Computed values

rev-vdW-DF2 with spin-orbit coupling predicts that a 6-layer stack of WSe2 in AbA BcB CaC BcB CaC AbA stacking (sites lettered from the bottom, anions in capitals) (remark: not checked against measurements) has a projected weight of the highest-energy valence band state on layer 6 from the bottom of 99 %, an E_CBM(0.56 Γ→K) − E_vac (top side) of -4.219 eV, a layer 1 contribution to the CBM (layers counted from the bottom) of 14 %, a layer 2 contribution to the CBM (layers counted from the bottom) of 24 %, a layer 3 contribution to the CBM (layers counted from the bottom) of 22 % and a layer 4 contribution to the CBM (layers counted from the bottom) of 25 %. DFT (PBEsol) gives wurtzite ZnS with 8.33% Cd on the cation sublattice (zero stress, one Zn44Cd4S48 special quasirandom structure (SQS)) (remark: not checked against measurements) an ε⊥^S (static, E ⊥ c) of 8.77, a κ33 (static, fixed strain) of 9.32, a basal-plane high-frequency permittivity ε∞,11, 3 ∥ c of 6.01 and an ion-clamped dielectric constant parallel to c of 6.14. r2SCAN+rVV10 gives t-phase Hf0.25Zr0.75O2 (P42/nmc) with 3.12% Ba (cation-site basis) and 1.56% compensating O vacancies (O-site basis) (zero stress, one Zr24Hf7BaO63 special quasirandom structure (SQS)) (remark: the tetragonal cell is distorted, and is tetragonal only on average) a Z*(Ba), mean of 2.80 e, a Z*(Zr), mean of 5.41 e, a Z*(Hf), mean of 5.26 e and a Z*(O), mean of -2.69 e. rev-vdW-DF2 predicts that CH4 on silicon-terminated tetragonal MoSi2(112) with a pre-existing CH3 coverage of 6.5 per nm² (supercell area of 1.24 nm²) (remark: the surface itself rearranges; the layer has a lower arrangement that the search missed; may include a further rebuilding of the surface) has a sum of net atomic Bader charges over the adsorbate of -0.01 e, a ΔΦ (after minus before adsorption) of -0.04 eV and a wavenumber of the stiffest harmonic adsorbate mode of 3055 cm^-1. hybrid DFT (HSE06) predicts that a complex of sulfur at the oxygen position and a fluorine interstitial in alpha-quartz SiO2 (most stable configuration of each charge state) (remark: the supercell may bias an open shell's anisotropy; not checked against measurements) has a formation energy change ΔE_form of the defect in charge state 0 for a -1.5% hydrostatic change in cell volume of 126 meV, a formation energy change ΔE_form of the defect in charge state 0 for a +1.5% hydrostatic change in cell volume of -114 meV, a strain-induced shift in formation energy under -2% in-plane biaxial strain on (001), charge state q = 0 of 366 meV, a strain-induced shift in formation energy under +2% in-plane biaxial strain on (001), charge state q = 0 of -294 meV, a strain-induced shift in formation energy for the lowest-energy defect orientation, uniaxial stress along [100], -1% strain, q = 0 of 44 meV and a strain-induced shift in formation energy for the lowest-energy defect orientation, uniaxial stress along [100], +1% strain, q = 0 of -106 meV. r2SCAN+rVV10 on rescaled r2SCAN geometries gives a fluorine interstitial in Mo1 P1 (P-6m2, hexagonal) (HF/H2 atmosphere at 1 bar per gas, in the absence of compound formation) (remark: not checked against measurements) a log10 of the fluorine solubility (atoms per host atom) at 100 °C of -49.8, a log10 of the fluorine solubility (atoms per host atom) at 400 °C of -30.0 and a log10 of the fluorine solubility (atoms per host atom) at 800 °C of -20.7. DFT (r2SCAN) gives cleavage through a sheet of Co on Rh sites in the (111) plane of Rh (Fm-3m) (4.0 Co per nm² or 1 per 4 primitive cells of the plane, neutral cell, cut between atomic planes 2.19 Å apart) (remark: r2SCAN probably overstates the clean faces' magnetism) a largest local moment μ_max for a cleavage gap opened by 0.25 Å without relaxation of 2.37 μB, a largest local moment μ_max for a cleavage gap opened by 0.45 Å without relaxation of 2.36 μB, a largest local moment μ_max for a cleavage gap opened by 0.65 Å without relaxation of 2.36 μB, a largest local moment μ_max for a cleavage gap opened by 0.9 Å without relaxation of 2.37 μB, a largest local moment μ_max for a cleavage gap opened by 1.4 Å without relaxation of 2.32 μB and a largest local moment μ_max for a cleavage gap opened by 2.2 Å without relaxation of 2.31 μB. r2SCAN+rVV10 predicts that (0001)-oriented wurtzite Al0.67Sc0.33N between short-circuited titanium-terminated TiN(111) electrodes (8 cation planes thick, ordered alloy with zigzag chains of the rarer cation, rock-salt TiN strained to fit the film, abrupt single-domain model, with Nb in place of the metal of the electrode's first plane at its top interface, polarized toward the top interface, at the interface that the polarization points toward) (remark: not checked against measurements; the electrode is strained by up to 5.6%) has an areal density of Sc(film)–Nb(electrode) contacts of 25.3 per nm², a length of the shortest contact between scandium in the film and niobium in the electrode of 2.86 Å, an average Sc(film)–Nb(electrode) bond length of 3.73 Å, an areal density of Al(film)–Nb(electrode) contacts of 21.7 per nm², a length of the shortest contact between aluminum in the film and niobium in the electrode of 3.06 Å and an average Al(film)–Nb(electrode) bond length of 3.10 Å. rev-vdW-DF2 gives P (Cmce, orthorhombic) (black phosphorus structure, a < c < b, shear on (010) along [101], other stresses relaxed) (remark: not checked against measurements) an engineering shear strain γm corresponding to the stress maximum of 13.2 %. HSE06 on r2SCAN geometries predicts that an H on metal at an O vacancy holding one H (charge -1; with two electrons trapped on metals) in amorphous oxide with a metal composition of In:Ga:Zn = 3:2:1 (remark: such values missed their lab check, which had only other elements; a learned potential made the glass; most sites may ionize in a larger cell; some sites include a lasting rearrangement of the glass; most sites are probably less stable than at charge +1) has a mean magnitude of the nuclear quadrupole coupling constant C_Q of ²H over the 5 sites bonded to 1 In of 0.059 MHz, a mean magnitude of the nuclear quadrupole coupling constant C_Q of ²H over the 5 sites bonded to 2 In of 0.056 MHz and a size of the quadrupole coupling C_Q of ²H, mean over the 4 sites where it's bonded to 1 In and 1 Ga of 0.073 MHz. r2SCAN+rVV10 predicts that Tb:HfO2 in the antipolar Pbca phase, 12.5 cation% Tb, with compensating V_O on 3.12% of O sites (zero stress, one Hf28Tb4O62 special quasirandom structure (SQS)) (remark: not checked against measurements) has a pseudocubic lattice parameter, shortest axis of 5.046 Å, an intermediate edge length of the pseudocubic cell of 5.114 Å and a longest pseudocubic lattice parameter of 5.250 Å. HSE06 (partly with r2SCAN force constants) + T-matrix and Boltzmann transport predicts that a platinum interstitial in 3C-SiC (1×10²⁰ cm⁻³ of defects in the +2 charge state, neglecting phonon-carrier scattering) (remark: the same calculation in r2SCAN missed its lab check on dopants that give free carriers; the defect's scattering is probably a little low; from a small supercell, whose images affect the defect strongly) has a mean phonon-defect scattering rate τ⁻¹ at a frequency of 2 THz of 10 ns⁻¹, a mean phonon-defect scattering rate τ⁻¹ at a frequency of 3 THz of 430 ns⁻¹, a mean phonon-defect scattering rate τ⁻¹ at a frequency of 4 THz of 260 ns⁻¹, a mean phonon-defect scattering rate τ⁻¹ at a frequency of 6 THz of 77 ns⁻¹, a mean phonon-defect scattering rate τ⁻¹ at a frequency of 8 THz of 170 ns⁻¹ and a mean phonon-defect scattering rate τ⁻¹ at a frequency of 12 THz of 150 ns⁻¹. DFT (r2SCAN) gives As_Si substitutional defect at the coincidence-site interface of tetragonal-phase MoSi2(110) and Ti-terminated TiN(111) (solute coverage 1 atom per 0.71 nm², 4:9 coincidence cell, 0.1° rotation, TiN strained 0.9% and 0.6%) (remark: not checked against measurements; an idealized interface, with no sites tried inside the TiN) an E_seg at the most stable segregation site, relative to a substitutional site in bulk MoSi2 (negative if bound) of -0.41 eV. binary-encounter-Bethe (BEB) theory on Hartree-Fock orbitals with an ωB97M-V threshold predicts that gaseous IF (name: iodine monofluoride) (remark: this method missed its lab check) has a maximum total electron-impact ionization cross section of 5.78 Å². transition-state theory on ωB97M(2)//PBE0-D3(BJ) gives the gas-phase reaction Rh(Me-amd)3 + NH3 → Rh(NH2)(Me-amd)2 + HMe-amd (Me-amd: N,N'-dimethylacetamidinato) (remark: not checked against measurements; the saddle lies below the separated products; the reactants first form a complex; the barrier from the reactants' complex may be much higher) a log10 of the pseudo-first-order rate coefficient (s⁻¹) at 300 °C under 100 Pa of the co-reactant of -2.3 and a log10 of the pseudo-first-order rate coefficient (s⁻¹) at 400 °C under 100 Pa of the co-reactant of -0.6. rev-vdW-DF2 predicts that an ordered monolayer of the amine C10H6F17N (R-NH2 → RNH2*, R = 1H,1H,2H,2H-perfluorodecyl) on bare tetragonal SrTiO3(001), SrO-ended (2.2 molecules per nm², 2 per cell) (remark: this kind of calculation missed its lab check; such tilts were far too large) has a mean polar angle of the tail axes w.r.t. the surface normal of 55 °. hybrid DFT (HSE06) gives vanadium (V, which isn't a vacancy) on Y's site in cubic Y2O3 (Ia-3) (on the Y site with 6 O neighbours at a mean 2.28 Å, net spin 1 μB at charge +1 and 2 μB at charge 0) (remark: such values missed their lab check) an E_rel (q = +1, from the q = 0 geometry) of 1.18 eV, a mean number of phonons emitted (Huang–Rhys factor) on relaxing in charge state +1 from the charge 0 geometry of 19, a ħω_eff, charge state q = +1, along the +1/0 configuration coordinate of 58 meV, an E_rel (q = 0, from the q = +1 geometry) of 1.23 eV, a mean number of phonons emitted (Huang–Rhys factor) on relaxing in charge state 0 from the charge +1 geometry of 22 and a ħω_eff, charge state q = 0, along the +1/0 configuration coordinate of 52 meV. DFT (r2SCAN) predicts that a substitutional titanium atom in Nb (Im-3m, cubic) (supercell size: 108 sites) has a net Bader charge of titanium of 0.97 e, a minimum Ti-Nb distance of 2.87 Å, a displacement of Ti from the ideal lattice site of 0.00 Å, a coordination number of Ti of 8, a relaxation volume ΔV_rel of -1.0 Å3 and an isotropic elastic dipole P_iso of -1.1 eV. DFT (r2SCAN) predicts that vanadium at the iridium position in Al1 Ir1 (Pm-3m, cubic) (remark: not checked against measurements; the ideal crystal is unstable in this method) has a V impurity formation energy, referenced to bulk V and bulk Ir of 0.91 eV. DFT (r2SCAN) predicts that an In atom (bonded to 5 O; to 6 O without the defect; 2.24 Å from the defect) at an O vacancy with one H 2.9 Å away (charge -1; as H on metal; the missing O was bonded to 2 In, 1 Ga and 1 Zn; the metals nearest to the vacant site are Ga at 1.4 Å, In at 2.0 Å, In at 2.2 Å, Zn at 2.4 Å and Ga at 3.2 Å) in amorphous oxide with a metal composition of In:Ga:Zn = 3:1:1 (remark: not checked against measurements; a learned potential made the glass; the structure isn't a minimum in HSE06; it may ionize in a larger cell; metals trap two of the electrons, and in HSE06 such forms are almost never as stable as charge +1; without the cell's charged background, about 0.2 eV higher per unit of positive charge; with the core hole its sign may differ) has an initial-state contribution to the In 1s binding energy shift from the average over In atoms in the defect-free film of 0.39 eV and an In 1s binding energy shift in the initial-state approximation, relative to the same atom without the defect of 0.05 eV. harmonic transition-state theory on rev-vdW-DF2 gives the dissociation of adsorbed HCOOH into adsorbed COOH and H on the Ru(0001) surface precovered with 1.9 MeCp ligands per nm² (supercell area of 1.59 nm²) (remark: this method missed its lab check on clean surfaces' barriers; any barrier to entering the layer is left out) a log₁₀ of the reaction probability per gas-surface collision at 300 °C, without blocking by the layer of 0.0. HSE06 on r2SCAN geometries gives an O atom (bonded to 1 In, 1 Ga and 2 Zn; 2.65 Å from the defect) at an O vacancy with one H 2.4 Å away (charge -1; as H on metal; the missing O was bonded to 2 Ga and 1 Zn; the metals nearest to the vacant site are Zn at 1.4 Å, Ga at 1.4 Å, Ga at 2.0 Å, Zn at 3.4 Å and Zn at 3.7 Å) in amorphous InGaZnO4 (cooled at 3 K/ps) (remark: such values missed their lab check; a learned potential made the glass; it may ionize in a larger cell; metals trap two of the electrons, and in HSE06 such forms are almost never as stable as charge +1) a C_Q(¹⁷O) of -3.56 MHz. PBEsol + Kubo-Greenwood gives amorphous Ta54N36O10 (melt-quenched, atoms at rest) (remark: the same calculation in r2SCAN missed its lab check on glasses; the true value may be far higher, owing to localization; a learned potential made the glass) a residual electrical resistivity ρ_res of 285 micro-ohm cm. r2SCAN+rVV10 gives the etch step (*Ge)(*Si)Ge(OH)2 + H2O(g) + H2O(g) → (*Ge)Ge(OH)3 + *SiH + H2O(g) (H2O breaking the Ge-Si back bond, with a second H2O as the proton's relay; once the site has reacted with 1 H2O) on H/Si0.5Ge0.5(100)-(2×1) at a coverage of one H on each dimer atom (at the Ge (initially O 1.79/1.80 Å, Si 2.40 Å, Ge 2.44 Å) where the 2.40 Å bond breaks, 1.22 nm² cell area) (remark: one random arrangement of the alloy) a product Ge-O bond length (new bond) of 1.79 Å and a product Si-H bond length (new bond) of 1.49 Å.